Relaxed structures from a DFT study of these cases:
- the reaction Hf(CH3CN)* + CH3CN(g) → Hf(CH3CN)2* at a top Hf atom (originally bonded to 6 F) on HfF4(100)
- the reaction Hf(CH3CN)2* + 4 F* → Hf vacancy + HfF4(CH3CN)2(g) at a top Hf atom (originally bonded to 6 F) on HfF4(100)
- the reaction Hf* + 4 F* → Hf vacancy + HfF4(g) at a top Hf atom (originally bonded to 6 F) on HfF4(100)
- the reaction Hf* + 4 F* + 2 CH3CN(g) → Hf vacancy + HfF4(CH3CN)2(g) at a top Hf atom (originally bonded to 6 F) on HfF4(100)
- the etch reaction HfF4(s) + 2 CH3CN(g) → HfF4(CH3CN)2(g) of bulk HfF4 (C2/c)
- a top Hf atom (originally bonded to 6 F) carrying 1 CH3CN on HfF4(100)
- a top Hf atom (originally bonded to 6 F) carrying 2 CH3CN on HfF4(100)

They can include metastable forms and reference structures, such as a clean host or a free molecule. Learned potentials proposed many of the starting structures, and made any amorphous part.

A slab (C4F128H6Hf32N2), relaxed in r2SCAN+rVV10 with the first 54 atoms held:
172
Lattice="12.5099 0 0 -3.1301 12.1119 0 0 0 32.5" pbc="T T F"
F 6.862 3.337 6
F -0.847 4.198 6.009
F -0.958 9.393 6
F 3.844 10.254 6.009
F 12.185 1.041 6.611
F 3.534 3.062 6.595
F 4.365 7.097 6.611
F 8.224 9.118 6.595
F 9.27 5.714 6.898
F 1.45 11.769 6.898
F 7.005 0.626 7.086
F -0.815 6.682 7.086
F 9.272 3.13 7.294
F 1.452 9.186 7.294
Hf 7.364 2.529 7.61
Hf 10.753 4.718 7.566
Hf -0.456 8.585 7.61
Hf 2.933 10.774 7.566
F 1.586 2.205 8.095
F 6.276 8.261 8.095
F 4.196 5.037 8.199
F 8.885 11.093 8.199
F 5.468 2.561 8.308
F 10.158 8.617 8.308
F 11.482 2.902 8.389
F 3.661 8.958 8.389
Hf -0.117 1.059 8.47
Hf 3.429 3.119 8.461
Hf 4.573 7.115 8.47
Hf 8.118 9.175 8.461
F 7.421 4.031 8.985
F -0.319 5.206 9.028
F -0.399 10.087 8.985
F 4.371 11.262 9.028
F 1.973 4.347 9.243
F 6.662 10.404 9.243
F 10.512 0.708 9.254
F 3.602 1.217 9.28
F 8.157 1.512 9.276
F 6.129 6.044 9.302
F 2.691 6.764 9.254
F 8.292 7.274 9.28
F 0.337 7.568 9.277
F -1.691 12.1 9.302
F 9.638 5.04 9.384
F 1.818 11.096 9.384
F 0.243 1.979 10.409
F 4.248 3.604 10.396
Hf 7.881 5.522 10.368
Hf 1.084 5.927 10.354
F 4.932 8.034 10.41
F 8.938 9.661 10.396
Hf 0.06 11.578 10.368
Hf 5.774 11.983 10.354
F 7.161 0.304 11.426
F 6.288 4.601 11.41
F 2.778 5.405 11.417
F -0.666 6.36 11.412
F -1.538 10.651 11.41
F 7.47 11.46 11.412
F 4.671 0.399 11.498
F 2.287 0.913 11.521
F 9.432 1.512 11.525
F 8.659 3.911 11.468
F 0.604 4.205 11.451
F 9.354 6.44 11.508
F 6.98 6.983 11.517
F 1.617 7.578 11.504
F 0.838 9.978 11.471
F 5.305 10.26 11.455
F 0.005 0.389 12.348
Hf 0.915 2.277 12.334
F 2.782 3.079 12.333
Hf 4.388 4.428 12.309
F 4.691 6.449 12.349
Hf 5.604 8.326 12.336
Hf 9.074 10.483 12.31
F 7.47 9.145 12.373
F 5.163 2.574 12.745
F 11.421 2.563 12.724
F 3.605 8.639 12.702
F 9.853 8.624 12.739
Hf 5.952 0.712 13.115
F 7.547 2.063 13.114
Hf 9.425 2.87 13.129
F 10.345 4.744 13.074
Hf 10.656 6.761 13.112
F -0.268 8.122 13.084
Hf 1.611 8.92 13.127
F 2.503 10.811 13.078
F 0.911 3.621 13.93
F 5.707 4.776 13.92
F 5.578 9.673 13.942
F -2.123 10.816 13.919
F 4.012 0.514 13.977
F 9.718 0.982 14.036
F 1.623 1.226 14.022
F 8.102 4.184 14.036
F 3.188 4.867 13.96
F -0.218 5.79 13.96
F 8.73 6.568 14.006
F 1.924 7.03 13.985
F 6.306 7.28 14.034
F 0.258 10.221 14.036
F 7.857 10.983 13.971
F 4.446 11.827 13.968
F -1.721 7.522 15.043
F 2.365 9.248 15.05
F 6.049 1.449 15.052
F 10.205 3.187 15.058
Hf 1.472 5.277 15.086
Hf 7.145 5.699 15.116
Hf 6.107 11.321 15.076
Hf -0.668 11.745 15.079
F 7.05 9.732 16.021
F 0.67 0.022 16.102
F 8.302 0.784 16.148
F 2.274 3.654 16.1
F 6.758 3.891 16.166
F -0.16 4.435 16.156
F 8.931 5.195 16.211
F 5.397 6.016 16.208
F 0.531 6.848 16.155
F -1.119 10.004 16.205
F 4.548 10.449 16.216
F 1.092 11.269 16.18
F 2.894 6.054 16.3
F 2.846 1.166 16.409
F 7.578 7.215 16.395
F 10.569 -0.001 16.48
Hf -0.929 8.072 16.944
Hf 6.865 2.007 16.977
Hf 10.483 4.102 16.952
Hf 2.63 10.156 16.992
F 9.573 8.44 17.083
F 11.529 2.276 17.168
F 4.871 2.459 17.16
F 3.5 8.304 17.242
F 6.195 0.076 17.334
F 8.806 2.9 17.286
F 0.911 9.003 17.258
F 10.924 6.116 17.351
Hf 12.037 0.417 17.831
Hf 7.636 8.819 17.834
Hf 2.855 2.641 17.894
F 5.808 7.915 17.947
Hf 4.245 6.498 17.952
F 9.029 10.556 18.12
F 3.759 4.493 18.195
F 1.33 1.071 18.379
F 1.321 3.586 18.578
F 6.624 10.26 18.604
N 6.157 5.395 18.723
N 2.063 6.503 18.777
F -0.977 8.206 18.837
F 6.909 2.162 18.861
F 10.554 4.062 18.855
F 2.615 10.169 18.871
F 8.201 7.832 19.365
F 11.195 0.745 19.479
F 3.599 1.986 19.501
C 6.967 5.057 19.464
C 1.223 6.235 19.513
F 4.326 6.903 19.807
H 8.448 3.739 20.08
H -0.197 4.895 20.181
C 7.97 4.66 20.41
C 0.196 5.877 20.449
H -0.602 6.619 20.407
H 8.709 5.458 20.489
H 7.493 4.497 21.378
H 0.625 5.847 21.451

A slab (C4F128H6Hf32N2), relaxed in r2SCAN+rVV10 with the first 54 atoms held:
172
Lattice="12.5099 0 0 -3.1301 12.1119 0 0 0 32.5" pbc="T T F"
F 6.862 3.337 6
F -0.847 4.198 6.009
F -0.958 9.393 6
F 3.844 10.254 6.009
F 12.185 1.041 6.611
F 3.534 3.062 6.595
F 4.365 7.097 6.611
F 8.224 9.118 6.595
F 9.27 5.714 6.898
F 1.45 11.769 6.898
F 7.005 0.626 7.086
F -0.815 6.682 7.086
F 9.272 3.13 7.294
F 1.452 9.186 7.294
Hf 7.364 2.529 7.61
Hf 10.753 4.718 7.566
Hf -0.456 8.585 7.61
Hf 2.933 10.774 7.566
F 1.586 2.205 8.095
F 6.276 8.261 8.095
F 4.196 5.037 8.199
F 8.885 11.093 8.199
F 5.468 2.561 8.308
F 10.158 8.617 8.308
F 11.482 2.902 8.389
F 3.661 8.958 8.389
Hf -0.117 1.059 8.47
Hf 3.429 3.119 8.461
Hf 4.573 7.115 8.47
Hf 8.118 9.175 8.461
F 7.421 4.031 8.985
F -0.319 5.206 9.028
F -0.399 10.087 8.985
F 4.371 11.262 9.028
F 1.973 4.347 9.243
F 6.662 10.404 9.243
F 10.512 0.708 9.254
F 3.602 1.217 9.28
F 8.157 1.512 9.276
F 6.129 6.044 9.302
F 2.691 6.764 9.254
F 8.292 7.274 9.28
F 0.337 7.568 9.277
F -1.691 12.1 9.302
F 9.638 5.04 9.384
F 1.818 11.096 9.384
F 0.243 1.979 10.409
F 4.248 3.604 10.396
Hf 7.881 5.522 10.368
Hf 1.084 5.927 10.354
F 4.932 8.034 10.41
F 8.938 9.661 10.396
Hf 0.06 11.578 10.368
Hf 5.774 11.983 10.354
F 7.161 0.304 11.427
F 6.289 4.601 11.41
F 2.778 5.405 11.416
F -0.666 6.359 11.413
F -1.538 10.651 11.41
F 7.47 11.46 11.413
F 4.67 0.399 11.498
F 2.287 0.913 11.522
F 9.432 1.513 11.524
F 8.66 3.911 11.467
F 0.605 4.204 11.451
F 9.354 6.439 11.509
F 6.98 6.983 11.517
F 1.617 7.577 11.505
F 0.836 9.978 11.471
F 5.304 10.26 11.455
F 0.005 0.389 12.349
Hf 0.915 2.276 12.335
F 2.783 3.079 12.334
Hf 4.388 4.428 12.308
F 4.691 6.45 12.348
Hf 5.604 8.326 12.335
Hf 9.075 10.483 12.31
F 7.47 9.145 12.373
F 5.164 2.574 12.744
F 11.421 2.563 12.724
F 3.605 8.638 12.703
F 9.853 8.624 12.74
Hf 5.951 0.712 13.116
F 7.547 2.062 13.116
Hf 9.424 2.87 13.127
F 10.346 4.744 13.077
Hf 10.657 6.761 13.113
F -0.268 8.122 13.083
Hf 1.611 8.92 13.127
F 2.501 10.811 13.077
F 0.912 3.62 13.93
F 5.706 4.776 13.919
F 5.579 9.674 13.941
F -2.121 10.815 13.92
F 4.01 0.512 13.978
F 9.718 0.978 14.032
F 1.623 1.226 14.024
F 8.1 4.186 14.031
F 3.187 4.868 13.959
F -0.217 5.791 13.961
F 8.732 6.57 14.006
F 1.923 7.031 13.988
F 6.307 7.281 14.033
F 0.258 10.218 14.041
F 7.859 10.982 13.972
F 4.443 11.825 13.97
F -1.718 7.523 15.045
F 2.369 9.251 15.049
F 6.046 1.448 15.053
F 10.201 3.182 15.057
Hf 1.473 5.276 15.086
Hf 7.145 5.7 15.114
Hf 6.107 11.322 15.075
Hf -0.668 11.745 15.083
F 7.054 9.734 16.021
F 0.669 0.021 16.106
F 8.3 0.786 16.145
F 2.272 3.653 16.102
F 6.756 3.891 16.162
F -0.162 4.429 16.153
F 8.928 5.192 16.207
F 5.4 6.019 16.206
F 0.533 6.843 16.16
F -1.119 10.003 16.212
F 4.552 10.45 16.218
F 1.092 11.27 16.182
F 2.897 6.052 16.298
F 2.844 1.165 16.414
F 7.583 7.217 16.393
F 10.567 0.002 16.48
Hf 10.48 4.099 16.947
Hf -0.924 8.068 16.948
Hf 6.863 2.007 16.976
Hf 2.633 10.157 16.991
F 9.581 8.436 17.1
F 11.526 2.277 17.172
F 4.869 2.458 17.162
F 3.504 8.305 17.237
F 6.197 0.075 17.334
F 8.802 2.899 17.284
F 10.921 6.109 17.342
F 0.914 9.003 17.256
Hf 12.034 0.418 17.833
Hf 7.637 8.82 17.834
Hf 2.853 2.646 17.898
F 5.81 7.917 17.944
Hf 4.249 6.5 17.951
F 9.032 10.557 18.12
F 3.765 4.495 18.195
F 1.324 1.082 18.382
F 1.328 3.6 18.587
F 6.626 10.261 18.603
N 6.166 5.397 18.718
N 2.076 6.514 18.774
F -0.951 8.165 18.843
F 6.909 2.162 18.861
F 10.541 4.065 18.852
F 2.617 10.166 18.87
F 8.194 7.836 19.37
F 11.188 0.739 19.48
F 3.598 1.986 19.503
C 6.978 5.07 19.461
C 1.231 6.258 19.508
F 4.337 6.901 19.807
H -0.541 5.283 19.957
H 8.396 3.714 20.137
C 7.984 4.685 20.41
H 8.77 5.44 20.411
C 0.2 5.916 20.446
H -0.274 6.827 20.809
H 0.652 5.366 21.273
H 7.527 4.626 21.399

A slab (C4F128H6Hf32N2), relaxed in r2SCAN+rVV10 with the first 54 atoms held:
172
Lattice="12.5099 0 0 -3.1301 12.1119 0 0 0 32.5" pbc="T T F"
F 6.862 3.337 6
F -0.847 4.198 6.009
F -0.958 9.393 6
F 3.844 10.254 6.009
F 12.185 1.041 6.611
F 3.534 3.062 6.595
F 4.365 7.097 6.611
F 8.224 9.118 6.595
F 9.27 5.714 6.898
F 1.45 11.769 6.898
F 7.005 0.626 7.086
F -0.815 6.682 7.086
F 9.272 3.13 7.294
F 1.452 9.186 7.294
Hf 7.364 2.529 7.61
Hf 10.753 4.718 7.566
Hf -0.456 8.585 7.61
Hf 2.933 10.774 7.566
F 1.586 2.205 8.095
F 6.276 8.261 8.095
F 4.196 5.037 8.199
F 8.885 11.093 8.199
F 5.468 2.561 8.308
F 10.158 8.617 8.308
F 11.482 2.902 8.389
F 3.661 8.958 8.389
Hf -0.117 1.059 8.47
Hf 3.429 3.119 8.461
Hf 4.573 7.115 8.47
Hf 8.118 9.175 8.461
F 7.421 4.031 8.985
F -0.319 5.206 9.028
F -0.399 10.087 8.985
F 4.371 11.262 9.028
F 1.973 4.347 9.243
F 6.662 10.404 9.243
F 10.512 0.708 9.254
F 3.602 1.217 9.28
F 8.157 1.512 9.276
F 6.129 6.044 9.302
F 2.691 6.764 9.254
F 8.292 7.274 9.28
F 0.337 7.568 9.277
F -1.691 12.1 9.302
F 9.638 5.04 9.384
F 1.818 11.096 9.384
F 0.243 1.979 10.409
F 4.248 3.604 10.396
Hf 7.881 5.522 10.368
Hf 1.084 5.927 10.354
F 4.932 8.034 10.41
F 8.938 9.661 10.396
Hf 0.06 11.578 10.368
Hf 5.774 11.983 10.354
F 7.146 0.353 11.403
F 8.641 3.862 11.395
F 2.803 5.406 11.413
F -0.666 6.312 11.405
F 6.962 7.037 11.4
F -1.525 10.64 11.411
F 7.484 11.478 11.399
F 4.675 0.395 11.492
F 2.289 0.92 11.519
F 0.63 4.194 11.453
F 6.277 4.634 11.462
F 1.654 7.567 11.498
F 0.863 9.998 11.489
F 5.298 10.276 11.469
F 9.396 1.497 11.561
F 9.295 6.436 11.58
F 0.023 0.38 12.345
Hf 0.903 2.27 12.338
Hf 4.376 4.425 12.337
Hf 5.622 8.314 12.331
F 7.465 9.18 12.329
Hf 9.083 10.483 12.295
F 2.779 3.076 12.374
F 4.7 6.455 12.43
F 11.405 2.534 12.729
F 3.609 8.64 12.707
F 9.822 8.625 12.745
F 5.163 2.563 12.783
F 10.404 4.731 12.949
F -0.263 8.12 12.924
Hf 5.964 0.692 13.103
Hf 9.399 2.925 13.107
Hf 10.66 6.782 13.13
Hf 1.614 8.902 13.127
F 2.497 10.806 13.137
F 7.534 2.099 13.241
F 8.074 4.426 13.804
F 6.643 7.186 13.822
F 4.57 11.788 13.8
F 3.952 0.472 13.913
F 0.839 3.64 13.924
F -2.105 10.81 13.928
F 1.603 1.241 14.042
F 5.595 4.753 14.027
F 3.112 4.886 13.971
F 1.824 7.01 14.024
F 5.627 9.578 13.983
F 7.873 10.99 13.952
F 9.763 1.042 14.069
F -0.321 5.805 14.097
F 0.248 10.127 14.113
F 9.021 6.548 14.299
F 10.083 3.315 15.044
F -1.502 7.825 14.974
F 2.393 9.2 15.048
Hf 6.133 11.338 15.022
F 6.025 1.111 15.085
Hf 1.404 5.236 15.11
Hf -0.652 11.733 15.078
Hf 7.084 5.682 15.173
F 5.124 6.686 15.638
F 6.921 3.493 15.712
F 7.061 9.794 16.048
F 0.665 0.051 16.097
F 8.312 0.744 16.115
F 2.226 3.581 16.062
F 4.55 10.465 16.141
F -0.194 4.384 16.218
F 1.18 11.267 16.15
F 0.561 6.78 16.291
F 7.562 7.332 16.319
F 2.864 1.109 16.436
F 8.712 5.11 16.376
F 2.846 5.965 16.372
F -1.071 10.109 16.354
F 10.578 0.038 16.461
Hf -0.888 8.102 16.925
Hf 6.876 1.94 16.957
F 4.883 2.408 16.997
Hf 10.395 4.13 16.977
Hf 2.685 10.125 16.964
F 6.226 5.313 17.109
F 10.795 6.166 17.098
F 3.582 8.26 17.139
F 9.618 8.49 17.083
F 11.445 2.317 17.229
F 0.959 8.991 17.261
F 8.826 2.811 17.364
F 6.264 0.024 17.465
Hf 4.493 6.422 17.559
Hf 12.034 0.461 17.801
Hf 2.929 2.657 17.846
Hf 7.69 8.843 17.808
F 3.965 4.455 17.989
F 5.846 7.882 18.02
F 9.026 10.591 18.107
F 1.287 1.246 18.339
F 1.561 3.768 18.637
F 6.633 10.213 18.643
F 6.782 2.392 18.804
F -0.902 8.016 18.831
F 10.526 4.255 18.871
F 2.722 10.03 18.851
N 2.803 6.624 19.073
F 8.223 7.803 19.323
F 3.695 1.945 19.422
F 11.237 0.703 19.491
N 5.512 5.863 19.564
C 1.851 6.385 19.671
H -0.008 5.493 19.803
C 6.433 5.428 20.097
H 7.859 3.948 20.196
C 0.676 6.07 20.429
H 8.425 5.6 20.588
C 7.611 4.882 20.705
H 0.185 6.99 20.742
H 0.961 5.464 21.291
H 7.434 4.683 21.762

A slab (C4F128H6Hf32N2), relaxed in r2SCAN+rVV10 with the first 54 atoms held:
172
Lattice="12.5099 0 0 -3.1301 12.1119 0 0 0 32.5" pbc="T T F"
F 6.862 3.337 6
F -0.847 4.198 6.009
F -0.958 9.393 6
F 3.844 10.254 6.009
F 12.185 1.041 6.611
F 3.534 3.062 6.595
F 4.365 7.097 6.611
F 8.224 9.118 6.595
F 9.27 5.714 6.898
F 1.45 11.769 6.898
F 7.005 0.626 7.086
F -0.815 6.682 7.086
F 9.272 3.13 7.294
F 1.452 9.186 7.294
Hf 7.364 2.529 7.61
Hf 10.753 4.718 7.566
Hf -0.456 8.585 7.61
Hf 2.933 10.774 7.566
F 1.586 2.205 8.095
F 6.276 8.261 8.095
F 4.196 5.037 8.199
F 8.885 11.093 8.199
F 5.468 2.561 8.308
F 10.158 8.617 8.308
F 11.482 2.902 8.389
F 3.661 8.958 8.389
Hf -0.117 1.059 8.47
Hf 3.429 3.119 8.461
Hf 4.573 7.115 8.47
Hf 8.118 9.175 8.461
F 7.421 4.031 8.985
F -0.319 5.206 9.028
F -0.399 10.087 8.985
F 4.371 11.262 9.028
F 1.973 4.347 9.243
F 6.662 10.404 9.243
F 10.512 0.708 9.254
F 3.602 1.217 9.28
F 8.157 1.512 9.276
F 6.129 6.044 9.302
F 2.691 6.764 9.254
F 8.292 7.274 9.28
F 0.337 7.568 9.277
F -1.691 12.1 9.302
F 9.638 5.04 9.384
F 1.818 11.096 9.384
F 0.243 1.979 10.409
F 4.248 3.604 10.396
Hf 7.881 5.522 10.368
Hf 1.084 5.927 10.354
F 4.932 8.034 10.41
F 8.938 9.661 10.396
Hf 0.06 11.578 10.368
Hf 5.774 11.983 10.354
F 7.161 0.311 11.425
F 8.661 3.905 11.449
F 6.288 4.596 11.419
F 2.776 5.404 11.42
F -0.657 6.357 11.425
F -1.535 10.649 11.405
F 7.468 11.46 11.419
F 4.668 0.39 11.511
F 2.284 0.914 11.51
F 9.434 1.511 11.52
F 0.607 4.204 11.457
F 9.351 6.443 11.51
F 6.976 6.973 11.528
F 1.628 7.583 11.492
F 0.844 9.973 11.458
F 5.301 10.259 11.451
Hf 0.916 2.277 12.334
F 2.783 3.077 12.327
Hf 4.387 4.424 12.312
Hf 5.606 8.325 12.343
Hf 9.074 10.481 12.301
F 0.004 0.389 12.361
F 4.689 6.444 12.35
F 7.473 9.136 12.36
F 11.425 2.572 12.726
F 3.61 8.627 12.719
F 9.854 8.624 12.727
F 5.166 2.569 12.759
Hf 5.967 0.705 13.122
F 7.551 2.069 13.124
Hf 9.424 2.879 13.117
F 10.345 4.75 13.055
Hf 10.645 6.769 13.128
F -0.264 8.115 13.081
Hf 1.612 8.919 13.107
F 2.525 10.803 13.075
F 0.915 3.615 13.95
F 5.673 4.774 13.945
F 5.599 9.681 13.934
F -2.114 10.797 13.898
F 4.04 0.512 14
F 9.749 0.982 14.021
F 1.673 1.227 13.993
F 8.077 4.221 13.983
F 3.167 4.849 13.963
F -0.24 5.783 13.989
F 8.736 6.579 14.022
F 1.909 7.019 13.968
F 0.26 10.229 13.994
F 7.884 10.941 13.986
F 4.474 11.845 13.974
F 6.281 7.265 14.058
F 10.137 3.215 15.04
F -1.709 7.545 15.048
F 2.333 9.243 15.038
F 6.085 1.43 15.075
Hf 1.452 5.294 15.078
Hf 7.138 5.687 15.126
Hf 6.158 11.332 15.091
Hf -0.676 11.715 15.056
F 0.67 0.09 15.995
F 6.766 3.827 16.131
F 6.944 9.698 16.081
F 8.366 0.787 16.176
F 2.253 3.7 16.168
F -0.144 4.413 16.185
F 8.882 5.155 16.233
F 2.953 6.073 16.233
F 0.562 6.844 16.189
F -1.11 9.996 16.189
F 4.518 10.492 16.182
F 1.1 11.274 16.154
F 5.428 5.878 16.325
F 2.855 1.126 16.424
F 7.606 7.219 16.364
F 7.503 12.057 16.461
Hf 6.933 1.983 16.969
Hf 10.479 4.083 16.961
Hf -0.921 8.064 16.994
Hf 2.623 10.169 16.957
F 11.342 2.224 17.073
F 4.892 2.415 17.134
F 3.513 8.336 17.143
F 9.594 8.455 17.16
F 6.2 0.084 17.347
F 10.901 6.112 17.286
F 0.923 9.029 17.289
F 8.772 2.909 17.36
Hf 12.22 0.47 17.843
Hf 2.976 2.603 17.795
F 5.786 7.836 17.831
Hf 4.132 6.538 17.934
Hf 7.614 8.798 17.852
F 8.756 10.562 18.037
F 1.022 2.309 18.11
F 3.642 4.449 18.204
F -1.7 12.029 18.523
F 2.377 6.528 18.707
F 6.831 2.18 18.859
F 10.585 4.072 18.852
F -0.929 8.123 18.872
F 6.503 9.98 18.909
F 2.723 10.177 18.854
N 5.82 5.497 19.087
F 8.13 7.652 19.298
F 11.245 0.786 19.433
F 3.423 1.993 19.518
C 6.76 5.14 19.644
H 8.277 3.759 19.942
N 4.316 7.723 19.89
H 8.714 5.472 20.208
C 7.939 4.716 20.341
C 4.39 8.688 20.509
H 5.262 10.52 20.771
H 3.543 10.423 21.239
C 4.502 9.905 21.257
H 7.709 4.605 21.402
H 4.797 9.691 22.284
